DFT results

| Compound | Symmetry | System | Method | Remark | Result |
|---|---|---|---|---|---|
| transition-state structure for B diffusing into CoSi2(111) (Si termination) | - | 2.0 B atoms/nm², between its most stable site up to 2.58 Å deep and that 2.58 to 5.16 Å deep | rev-vdW-DF2 | - | B vibrational frequency (lower of two transverse modes, frozen lattice) 325 cm-1; B vibrational frequency (higher of two transverse modes, frozen lattice) 495 cm-1 |
| [Co(C6H4O2)(H2O)4] in aqueous solution | - | octahedral, quartet, ligand bound by 2 phenolic O; ligand, in any protonation state: catecholate | B3LYP-D4/C-PCM with no outer waters | - | highest harmonic vibrational frequency 3836 cm-1 |
| the aqueous conversion of [RuF(OH)2(H2O)3]⁺ (octahedral, triplet) to [RuOF(H2O)4]⁺ (octahedral, triplet) | - | balanced by liquid water | ωB97M-V/SMD//B3LYP-D4 with 12 explicit outer waters and a learned potential's vibrations | not checked against measurements; unsure by about 10 kJ/mol | standard-state Gibbs free energy change (25 °C) 1.0 kJ/mol |
| Hf-substituted perovskite SrTiO3 (1 Hf on Ti sites per 4 formula units) | - | (001) film clamped to the lattice of LaNiO3, space group P4, pseudocubic axes a ≤ b | PBEsol on r2SCAN+rVV10 geometries | not checked against measurements; for one orientation of the dopants | avg. Ti Born effective charge (BEC, aa component) 6.94 e; average Born effective charge of Ti along the b axis 6.94 e; Born effective charge along c averaged over all Ti ions 5.46 e; avg. O Born effective charge (BEC, aa component) -3.09 e; average Born effective charge of O along the b axis -3.09 e; Born effective charge along c averaged over all O ions -2.76 e |
| Al-terminated θ-CuAl2(110) / 3 atomic planes of Ta-terminated rock-salt TaN(111) / Al-terminated θ-CuAl2(110) junction | - | listed from the bottom up, matched at 3:7:3 surface cells, strained by up to 2.1%, each crystal's close-packed rows turned from the last one's by 17° then 17° | LAK + Landauer transport | the same calculation in r2SCAN missed its lab check on sharp joins of pure metals; an idealized interface; a layer is distorted or partly rebuilt; may not be converged | ASR (area-specific resistance) 2.24 fΩ m²; mean electron reflection probability 66.3 %; Landauer conductance divided by cross-sectional area 0.2963 ×10¹⁵ S/m² |
| gaseous Ru(allyl)Br(CO)3⁻ | - | doublet, rearranged, anion of: (allyl)bromotricarbonylruthenium | ωB97X-D3(BJ) | - | net Hirshfeld charge on the Ru atom 0.25 e; net Hirshfeld charge on the Br atom -0.42 e; Hirshfeld atomic spin population of ruthenium 0.56; Hirshfeld atomic spin population of bromine 0.06 |
| amorphous Al2O3 with 7.2 OH per nm² | - | tricarbonyl(cycloheptatriene)molybdenum adsorbed on a full inhibitor layer of ethanol (bound by EtOH + OH* → C2H5O* + H2O; 5.4 per nm²), less one molecule per cell,, 1.11 nm² cell, gas at 10 Pa | transition-state theory on r2SCAN+rVV10 | not checked against measurements; one patch of a glass that a learned potential made; the slab has a lower form; with estimated vibrations | log10 of the equilibrium fractional coverage of the molecular (non-dissociated) precursor state at 250 °C, ignoring its reactions -6.3 |
| gas-phase dissociative ionization e⁻ + Nb(OMe)2 → Nb(OMe)⁺ + OCH3 + 2 e⁻ | - | - | PBE0-D3(BJ)//ωB97X-D3(BJ) | not checked against measurements | 0 K thermochemical threshold energy 11.16 eV |
| a-SiO2 surface with OH coverage of 4.1 nm⁻² | - | etch step (*O)SiF3 + H2O(g) + H2O(g) → *OH + H2O(g) + SiF3(OH)(g) (H2O breaking the last Si-O back bond, with a second H2O as the proton's relay; once the site has reacted with 2 HF), at the Si that starts bonded to F at 1.56, F at 1.57, F at 1.57 and O at 1.60 Å, whose 1.60 Å bond breaks, 1.45 nm² cell | r2SCAN+rVV10 | not checked against measurements; one patch of a glass that a learned potential made; one site of one small amorphous model; the surface is metastable, as it has a lower form | total adsorption energy of the two co-adsorbed reactants (negative for exothermic adsorption) -1.34 eV; overall reaction energy (isolated reactants to isolated products) 0.15 eV; relative energy of the adsorbed product state (separated reactants = 0) -0.89 eV; E(both gaseous products desorbed) − E(both adsorbed) 1.04 eV |
| MgO | Fm-3m | vacancy of Mg next to a vacancy of O, charge -1, spin 1/2, about C4v symmetry, nucleus: O with 6 Mg at 2.09 to 2.14 Å, 2.09 Å from the atom with the most spin, mean of 4 alike | r2SCAN on HSE06 geometries | - | ¹⁷O quadrupole coupling constant -0.50 MHz; net spin within the atom's Voronoi cell 0.026 electrons |
| aq. reaction producing CH3COOH + Ge(SiH3)3(OSiH2OH) from CH3C(O)OOH + Ge(SiH3)3(SiH2OH) | - | undissociated molecules at 1 mol/L in pure water, no explicit solvent | DLPNO-CCSD(T)/CBS//B3LYP-D4 plus ωB97M-V/SMD solvation | checked against only a few measurements | change in Gibbs energy on reaction at 25 °C -438.0 kJ/mol |
| gaseous W(iPr)Cl5⁺ | - | doublet, rearranged, cation of: pentachloro(isopropyl)tungsten | ωB97X-D3(BJ) | - | zero-point energy 2.790 eV |
| gaseous Ni(CO)2(py) | - | name: dicarbonyl(pyridine)nickel | r2SCAN-D4//ωB97X-D3(BJ) | not checked against measurements | vertical first electron affinity 0.69 eV; AEA 0.99 eV; anion vertical electron detachment energy (VEDE) 1.01 eV |
| MoF6/β-Ga2O3(010) (clean surface) | - | coverage 0.73 per nm², reacted: split into MoF4 (on Ga and O) and 2 × F (on Ga), 2 Mo-F bonds opened | r2SCAN+rVV10 | not checked against measurements; the surface is metastable, as it has a lower form; other products may be lower | reactive adsorption energy from the gas (negative if exothermic) -5.08 eV |
| gas-phase reaction AlMe2Cl → AlMe2 + Cl | - | - | ωB97M-V//PBE0-D3(BJ) | not checked against measurements | BDE at 298 K 522.2 kJ/mol; Gibbs energy change on reaction at 298 K and 1 bar 484 kJ/mol; Gibbs energy change on reaction at 500 K and 1 bar 458 kJ/mol; Gibbs energy change on reaction at 700 K and 1 bar 432 kJ/mol |
| bare Si(001)-2×1 | - | band of the rock of GeH3 bonded to Ge (2 modes per cell) at the reacting site after the step GeH4(g) → GeH3* + H* (at neighbouring atoms of two dimers in one row (bare Ge and bare Ge)), 2.4 nm² cell | GGA-PBEsol | not checked against measurements; the product may have lower forms; rough, from few k-points | IR intensity per cell summed over both in-plane directions 23 km/mol |
| a-TiO2 with a surface OH coverage of 4.1 per nm² | - | reaction O-H* + Ru(tmm)(CO)3 → O-Ru(CO)3(tmm·H)* (Ru(tmm)(CO)3 = tricarbonyl(trimethylenemethane)ruthenium) at a full inhibitor layer of butylphosphonic acid (bound by BuPO3H2 + OH* → PC4H10O3* + H2O; 3.4 per nm²), less one molecule per cell,, 1.46 nm² cell, gas at 10 Pa | transition-state theory on optB88-vdW//r2SCAN+rVV10 | not checked against measurements; a higher saddle may lie on the way; a lower path may exist; from a constrained structure, not a true saddle; one patch of a glass that a learned potential made; the product can fall back, so it assumes a further step that takes 1 s; the reference layer relaxed to a lower form; with estimated vibrations | log10(net TOF / s⁻¹) at 150 °C, without competing reactions -26.7; log10(net TOF / s⁻¹) at 250 °C, without competing reactions -24.1; log10(net TOF / s⁻¹) at 350 °C, without competing reactions -22.5 |
| C-substituted perovskite SrTiO3 (1 C on Ti sites per 4 formula units) | - | stress-free, space group P1, pseudocubic axes a ≤ b ≤ c, single domain at 0 K and fixed strain | r2SCAN+rVV10 with PBEsol's Born charges and ε∞ | this method missed its lab check; the cell is polar, so this may be a frozen ferroelectric's response; omits the quantum motion that keeps real SrTiO3 non-polar | lowest eigenvalue of ε(0) 32.7; second-largest eigenvalue of the total (electronic + ionic) dielectric tensor 51.5; maximum static dielectric eigenvalue ε_max 72.8 |
| wz-GaN with a cation-site Gd concentration of 33.3% | - | (0001) film at -2% biaxial strain, one quasi-random Ga32Gd16N48 cell, single domain | LDA | not checked against measurements | second-order elastic constant C11 226 GPa; second-order elastic constant C12 127 GPa; second-order elastic constant C13 128 GPa; second-order elastic constant C33 255 GPa; second-order elastic constant C44 43 GPa |
| F2 adsorption complex on hydroxylated m-HfO2(-111) (2.3 terminal OH/nm², 2.3 bridging OH/nm², 2.3 H2O/nm²) | - | coverage 0.76 per nm², reacted: split into 2 × F (on Hf), 1 F-F bond opened | rev-vdW-DF2//r2SCAN+rVV10 | not checked against measurements; other products may be lower | reactive adsorption energy from the gas (negative if exothermic) -3.65 eV |
| HfSiO4 | I41/amd | Si on Hf's site, charge +2, spin 1, about C1 symmetry, nucleus: O with 1 Si at 1.72 Å and 1 Hf at 2.38 Å, with the most spin | PBEsol on HSE06 geometries | a lower, rearranged state exists | isotropic hyperfine parameter a for ¹⁷O -9.49 MHz; ¹⁷O axial hyperfine parameter b with A∥ = a + 2b -40.7 MHz; ¹⁷O quadrupole coupling constant -7.25 MHz; net spin within the atom's Voronoi cell 0.563 electrons |
| N on O's site in amorphous In-Ga-Zn oxide (In:Ga:Zn = 1:4:1) | - | at an O site originally bonded to Ga at 1.82 Å, Ga at 1.83 Å, Zn at 2.02 Å | r²SCAN | a learned potential made the glass; not checked against measurements, and a related check on crystals missed; a single hole may be bound too weakly; one site in one model; includes a lasting rearrangement of the glass | E_CBM - E(+/0) 1.23 eV; E(+/0) - E_VBM 0.56 eV |
| amorphous In-Ga-Zn oxide (In:Ga:Zn = 5:1:3) | - | O atom (bonded to 2 In and 2 Zn at 2.00 to 2.21 Å), defect-free, quenched sample 4 | HSE06 on r2SCAN geometries | such values missed their lab check; a learned potential made the glass | oxygen-17 quadrupolar coupling C_Q -3.34 MHz |
| CH2CF2(ads) on Ir(111) | - | - | detailed balance with unit sticking on rev-vdW-DF2 | this method missed its lab check on binding energies | log10(k_des/s⁻¹) at 200 °C 2.5; log10(k_des/s⁻¹) at 300 °C 5.1; log10(k_des/s⁻¹) at 400 °C 6.8 |